DFT results

* aqueous [Mn(HO2)2(H2O2)(OH)(H2O)2] complex, octahedral, quintet, ligand bound by 2 O and 1 OH, protonated at O ×3 and coordinated O; ligand, in any protonation state: peroxide: ωB97M-V/SMD//B3LYP-D4 with no outer waters Mn IAO atomic charge 1.63 e, total IAO charge on coordinated H2O2 -0.07 e, average HO2 ligand charge (IAO) -0.61 e, average intrinsic atomic orbital (IAO) charge per coordinated water molecule 0.09 e, sum of IAO atomic charges over the OH ligand -0.54 e, maximum hydrogen IAO charge 0.435 e
* [Mn(H2PO4)(H2O)5]⁺(aq), octahedral, sextet, ligand bound by 1 phosphoryl O, protonated at phosphoryl O ×2; ligand, in any protonation state: phosphate: ωB97M-V/SMD//B3LYP-D4 with no outer waters Mn IAO atomic charge 1.46 e, total IAO charge on coordinated H2PO4 -0.78 e, average intrinsic atomic orbital (IAO) charge per coordinated water molecule 0.06 e, maximum hydrogen IAO charge 0.437 e, atomic spin population of manganese 4.80